{"formula": "amorphous HfO2 with 6.7 OH per nm²", "case": "reaction [C4H9S]* + Y(MeCp)3 → MeCp* + [C4H9S]Y(MeCp)2 (Y(MeCp)3 = tris(methylcyclopentadienyl)yttrium) at a full inhibitor layer of butanethiol (bound by BuSH + OH* → C4H9S* + H2O; 3.3 per nm²), 1.19 nm² cell", "xc": "optB88-vdW//r2SCAN+rVV10", "remark": "not checked against measurements; in the adsorbed product the ligand only bridges to the surface; one patch of a glass that a learned potential made", "energy of the adsorbed products relative to the separated reactants [eV]": -0.50}
{"formula": "bare Cu(111)", "case": "bis(hexafluoroacetylacetonato)copper adsorbed on a full inhibitor layer of aniline (bound by aniline → C6H6N* + ½ H2; 5.4 per nm²), 1.48 nm² cell, gas at 10 Pa", "xc": "transition-state theory on optB88-vdW//r2SCAN+rVV10", "remark": "not checked against measurements; crowded by its periodic images; with estimated vibrations", "log10 θeq of the intact molecule at 250 °C, neglecting reactions": -2.1}
{"formula": "TiN(100) (clean surface)", "case": "reaction [C2H6N]* + Mo(CO)6 → [C2H6N]Mo(CO)5* + CO at a full inhibitor layer of bis(dimethylamino)dimethylsilane (bound by SiMe2(NMe2)2 → SiC4H12N* + C2H6N*; 1.1 per nm²), 1.78 nm² supercell, gas pressure 10 Pa", "xc": "transition-state theory on r2SCAN+rVV10", "remark": "not checked against measurements; an unconfirmed saddle; with estimated vibrations", "log₁₀ of the Arrhenius prefactor for the surface reaction starting from the adsorbed state, in s⁻¹, at 250 °C": 13.1, "log10[k(250 °C)/s⁻¹] for the adsorbed precursor state reacting": -7.7}
{"formula": "bare tungsten(110)", "case": "(cyclopentadienyl)tris(dimethylamido)zirconium adsorbed on a full inhibitor layer of (dimethylamino)trimethylsilane (bound by SiMe3(NMe2) → SiC5H14N* + ½ H2; 2.0 per nm²), less one molecule per cell,, 1.48 nm² periodic slab model", "xc": "r2SCAN+rVV10", "remark": "not checked against measurements", "adsorption energy for molecular (undissociated) adsorption, negative if favourable [eV]": -2.16}
{"formula": "a-Al2O3 with an OH site density of 7.2 sites/nm²", "case": "reaction [C5H7O2]* + MoO2Cl2 → Cl* + [C5H7O2]MoO2Cl* at a full inhibitor layer of acetylacetone (enol) (bound by Hacac + OH* → C5H7O2* + H2O; 3.6 per nm²), less one molecule per cell,, 1.11 nm² supercell, gas pressure 10 Pa", "xc": "transition-state theory on r2SCAN+rVV10", "remark": "not checked against measurements; a surface atom is drawn up, over an unknown barrier; from a constrained structure, not a true saddle; one patch of a glass that a learned potential made; the slab has a lower form; the top may be a constrained point on the way into the layer; with estimated vibrations", "log₁₀ of the Arrhenius prefactor for the surface reaction starting from the adsorbed state, in s⁻¹, at 400 °C": 11.3}
{"formula": "Ge(100)-(2×1), with one H on each dimer atom", "case": "reaction Ge-H* + Hf(NMe2)4 → Ge-Hf(NMe2)3* + HNMe2 (Hf(NMe2)4 = tetrakis(dimethylamido)hafnium), 1.28 nm² cell", "xc": "optB88-vdW//r2SCAN+rVV10", "remark": "r2SCAN+rVV10 missed its lab check on barriers", "barrier height measured from the adsorbed state [eV]": 0.25, "ETS − E(separated reactants) [eV]": -0.60}
{"formula": "Ru(0001)-(2×2)-O (0.25 ML, hcp sites)", "case": "MoO2Cl2 adsorbed on a full inhibitor layer of (dimethylamino)trimethylsilane (bound by SiMe3(NMe2) → SiC3H9* + C2H6N*; 1.1 per nm²), less one molecule per cell,, 1.76 nm² periodic slab model", "xc": "transition-state theory on rev-vdW-DF2//r2SCAN+rVV10", "remark": "not checked against measurements; with estimated vibrations", "Arrhenius activation energy of molecular desorption at 400 °C [eV]": 1.90, "common logarithm of k_des in s⁻¹ for the molecularly adsorbed species leaving intact at 250 °C": -1.2, "common logarithm of k_des in s⁻¹ for the molecularly adsorbed species leaving intact at 400 °C": 3.0, "common logarithm of k_des in s⁻¹ for the molecularly adsorbed species leaving intact at 550 °C": 5.5}
{"formula": "methylated amorphous SiO2 (a model of SiOCH), with 2.8 Si-CH3 and 1.4 OH per nm²", "case": "reaction C10H23Si* + H2 → C10H24Si + H* at a full inhibitor layer of (dimethylamino)dimethyl(octyl)silane (bound by SiMe2(nOct)(NMe2) + H* → SiC10H23* + C2H7N; 0.7 per nm²), 1.45 nm² cell, gas at 10 Pa", "xc": "transition-state theory on optB88-vdW//r2SCAN+rVV10", "remark": "r2SCAN+rVV10 missed its lab check on layers' densities and losses; crowded by its periodic images; one patch of a glass that a learned potential made; the slab may have a lower form", "Arrhenius activation energy at 250 °C, relative to the adsorbed state [eV]": 2.57, "log10[k(250 °C)/s⁻¹] for the adsorbed precursor state reacting": -13.8, "log10 kr (reverse reaction, kr in s⁻¹) at 250 °C": -2.6, "log10 of the reactive sticking probability at 250 °C": -26.3}
{"formula": "amorphous MoO3 with 4.1 OH per nm² (a model of molybdenum's native oxide), carrying the product of O-H* + Mo(NtBu)2(NMe2)2 → O-Mo(NtBu)2(NMe2)* + HNMe2", "case": "H2 adsorbed, 1.46 nm² supercell, gas pressure 10 Pa", "xc": "transition-state theory on r2SCAN+rVV10", "remark": "not checked against measurements; one patch of a glass that a learned potential made", "log10 θeq of the intact molecule at 250 °C, neglecting reactions": -7.7}
{"formula": "a-Si3N4 slab terminated by NH2 (4.3 nm⁻²) and NH (4.3 nm⁻²)", "case": "reaction N-H* + MoCp2H2 → N-MoH(C5H5)2* + H2 (MoCp2H2 = bis(cyclopentadienyl)dihydridomolybdenum) at a full inhibitor layer of acetic acid (bound by AcOH + NH2* → C2H3O2* + NH3; 4.3 per nm²), 1.16 nm² supercell, gas pressure 10 Pa", "xc": "transition-state theory on r2SCAN+rVV10", "remark": "not checked against measurements; a spectator ligand has slipped on or left its metal; an unconfirmed saddle; its edge-sharing tetrahedra may be unusually reactive; one patch of a glass that a learned potential made; the separated products may be too high; the slab has a lower form; with estimated vibrations", "log10 of the site-normalised net rate (s⁻¹) at 150 °C, parallel reactions not considered": -29.1, "log10 of the site-normalised net rate (s⁻¹) at 250 °C, parallel reactions not considered": -23.9, "log10 of the site-normalised net rate (s⁻¹) at 350 °C, parallel reactions not considered": -20.3}
{"formula": "H-capped silicon (100)-(2×1) surface, one H on each atom of the dimers", "case": "reaction MoO2(acac)2 → MoC10H14O5* + O* (MoO2(acac)2 = bis(acetylacetonato)dioxomolybdenum), 2.36 nm² supercell, gas pressure 10 Pa", "xc": "transition-state theory on r2SCAN+rVV10", "remark": "this method missed its lab check on sticking probabilities", "Arrhenius activation energy at 250 °C, relative to the adsorbed state [eV]": 0.60, "log₁₀ of the Arrhenius prefactor for the surface reaction starting from the adsorbed state, in s⁻¹, at 250 °C": 11.5, "log10[k(250 °C)/s⁻¹] for the adsorbed precursor state reacting": 5.7, "lg(rf / s⁻¹) per site, reverse reaction excluded, T = 250 °C": -1.5}
{"formula": "hydroxylated hexagonal La2O3(0001), with 10.0 OH per nm²", "case": "tetrakis(dimethylamido)hafnium adsorbed, 1.20 nm² cell, gas at 10 Pa", "xc": "transition-state theory on optB88-vdW//r2SCAN+rVV10", "remark": "not checked against measurements; includes a rearrangement of the surface; the slab has a lower form; the surface has many forms, and lower ones may exist", "log10 θeq of the intact molecule at 250 °C, neglecting reactions": -4.0}
{"formula": "SiC (4H polytype, (0001) surface, one H bound to each top Si)", "case": "reaction Si-H* + Hf(OtBu)4 → Si-Hf(OtBu)3* + tBuOH (Hf(OtBu)4 = tetrakis(tert-butoxo)hafnium), 1.56 nm² periodic slab model", "xc": "r2SCAN+rVV10", "remark": "not checked against measurements; on the hexagonally stacked one of this polytype's two terraces", "ΔE_rxn (separated reactants → separated products) [eV]": 0.95}